Within SevenNet-l3i5 (machine-learned potential), Fe2O in P-3m1 is found to have a V/N of 13.7 Å³/atom.

Ge3Si8C in P3m1 was studied in r2SCAN meta-GGA, where its V/N equals 19.1 Å³/atom.

C3Se8 in P-1 (at 1 GPa) was studied in r²SCAN+D3(BJ), where its V/N equals 22.4 Å³/atom.

Within r2SCAN meta-GGA, PbMg3SeTe3 in Pmm2 is found to have a V/N of 35.0 Å³/atom.